Calculated properties

SevenNet-l3i5 (machine-learned potential) run on CdZn3O4 in Amm2 finished: formation energy = -1.28 eV per atom
rev-vdW-DF2 run on tetragonal In2GaAs3 in I-4m2, (100)-oriented surface, 8.3-Å-thick slab finished: IP = 4.98 eV
DFT (PBE) run on trigonal Sn3STe2 in P-3m1 finished: lattice constant a = 4.388 angstrom, c = 10.78 angstrom
DFT (PBEsol) run on orthorhombic HfO2 in Pca2_1, (010)-oriented surface, 10.0-Å-thick slab finished: γ_surf = 2.00 J m-2
DFT (PBEsol) run on LiAg3O2 in Ibam, neutral O vacancy, 24-atom cell, from the pure elements (remark: doubtful: it includes the strain energy of another functional's geometry) finished: E_f = 2.06 eV
r2SCAN meta-GGA run on rhombohedral ordered Hf0.6Zr0.4N in R-3m finished: lattice constant a = 3.208 angstrom, c = 39.49 angstrom
r2SCAN+rVV10 run on hexagonal BN in P-6m2, sheet, 3-layer finished: IP = 6.02 eV
DFT-LDA run on IrCoSi2 in P21 finished: computed band gap = 0.00 eV
DFT (PBE) run on tetragonal Ti3NbN4 in I4/mmm, (100)-oriented surface, 4.3-Å-thick slab finished: electronic DOS in a window of about ±0.2 eV centered on the Fermi energy = 0.527 states/eV per atom
DFT (PBE) run on tetragonal In2GaSb3 in I-4m2, (100)-oriented surface, 4.6-Å-thick slab finished: γ_surf = 0.31 J m-2
DFT (PBEsol) run on HfTaNb4N6 in Amm2, neutral Nb vacancy (site 2 of 4), 24-atom cell finished: electronic DOS in a window of about ±0.4 eV centered on the Fermi energy = 0.282 states/eV per atom
DFT-LDA run on monoclinic Hf2Ta3 in C2/m, (110)-oriented surface, 8.8-Å-thick slab finished: electronic DOS in a window of about ±0.2 eV centered on the Fermi energy = 1.323 states/eV per atom
HSEsol run on cubic SnOS in P2_13 finished: computed band gap = 0.86 eV
DFT-LDA run on beta-Ag2Te in P2_1/c, (010)-oriented surface, 4.4-Å-thick slab finished: IP = 4.46 eV
revPBE run on CuPt-ordered GaP0.5As0.5 in R3m finished: formation energy = -0.38 eV per atom
DFT (PBE) run on monoclinic Pb6TeS2Se3 in Cm finished: V/N = 31.0 Å3/atom
DFT (PBE) run on hexagonal LaCl3 in P6_3/m, (0001)-oriented surface, 8.8-Å-thick slab finished: EA = 3.57 eV
PET-OMat-S (machine-learned potential) run on monoclinic RuCo6 in C2/m finished: V/N = 11.3 Å3/atom
r2SCAN meta-GGA run on orthorhombic ordered Ga0.5Al0.5Sb0.25P0.25As0.5 in Fmm2, point defect V(P)^0, pure-element reservoirs, 32-atom supercell finished: E_f = 3.76 eV
PBE+D3(BJ) run on T2-MgAl2C2 in P-3m1, point defect Sn(Al), 1 out of 12 (remark: doubtful: it includes the strain energy of another functional's geometry) finished: substitution energy = 4.22 eV
PBE+D3(BJ) run on SnSSe in P63mc, sheet, 3 layers finished: cleaving energy = 0.36 J m-2
r2SCAN meta-GGA run on cubic Laves phase TaCo2 finished: electronic DOS in a window of about ±0.4 eV centered on the Fermi energy = 1.101 states/eV per atom, spin polarization P close to the Fermi level = -0.92 %, largest atomic spin magnetic moment = 1.675 μ_B
r2SCAN+rVV10 run on orthorhombic PtSn4 in Ccce, (110)-oriented surface, 5.6-Å-thick slab finished: electronic DOS in a window of about ±0.2 eV centered on the Fermi energy = 0.385 states/eV per atom
DFT (PBE) run on CaAl2Si2, (11-20) film, ≈8 Å thick, Ca → Li substitution at the outermost Ca sites finished: work function φ = 4.83 eV
DFT (PBE) run on orthorhombic ordered NbW0.5Mo0.5 in Pmm2, point defect Pb(Nb) (site 2 of 4), 6.25% Pb-doped finished: lattice constant a = 3.229 angstrom, cell parameter along the b axis = 4.603 angstrom, c = 9.188 angstrom, mean distance between the dopant and its 14 nearest neighbours = 3.039 angstrom, atomic volume change ΔΩ/Ω0 = 1.073 %
DFT (PBEsol) run on HfTiO4 in I41/amd, (110) surface, 9.5 Å film finished: computed band gap = 3.20 eV; vs measured: HfTiO4 (orthorhombic, Pbcn): optical gap = 3.42 eV (nanostructure, nanocrystalline sputtered film, allowed indirect transition, optical transmission)
PET-OMAD-S (machine-learned potential) run on rhombohedral NaScSTe in R3m finished: stiffness matrix element C44 = 22.64 GPa, Voigt-Reuss-Hill Poisson ratio ν_VRH = 0.245, longitudinal wave velocity of the polycrystalline aggregate = 4.414 km s⁻¹, polycrystalline transverse sound velocity = 2.566 km s⁻¹, Debye temperature from elastic constants = 295.9 K
DFT (PBEsol) run on ordered Hf0.25Ti0.75, (0001) film, ≈9 Å thick, Hf → Zr substitution at the outermost Hf sites finished: work function φ = 4.43 eV
DFT-LDA run on monoclinic TiMoAl6 in C2/m, (010)-oriented surface, 7.6-Å-thick slab finished: electronic DOS in a window of about ±0.2 eV centered on the Fermi energy = 0.663 states/eV per atom
PET-OMAD-S (machine-learned potential) run on hexagonal ordered Ta0.25Nb0.75N in P-6m2, point defect V(Nb)^0 (site 1 of 2), pure-element reservoirs, 32-atom supercell finished: E_f = 2.99 eV
PET-MAD-S 1.6 (machine-learned potential) run on monoclinic Nb2CN in Pm, point defect W(Nb) (site 5 of 8), 1 out of 16 (remark: doubtful: the cells may differ in a second way, such as a distortion that only some of them made, so their differences needn't come from the stated change) finished: substitution energy = 1.86 eV
HSE06@PBE run on ordered In0.5Ga0.5Se, sheet, in-plane strain εxx = εyy = +2% finished: computed max. energy gap near EF = 2.038 eV, computed HOMO-LUMO gap = 2.038 eV